* the reaction Ru(cymene)(chd)* → Ru(cyclo[C(CH(CH2)(CH3))CHCHC(CH3)CHCH])(chd)* + H* on Ru(10-15) precovered with 5.9 CO per nm², 1.69 nm² cell, chd: 1,3-cyclohexadiene, cymene: p-cymene: rev-vdW-DF2 (remark: this method missed its lab check on clean surfaces' barriers; any barrier to entering the layer is left out) transition-state energy referenced to the vapour-phase reactant -3.51 eV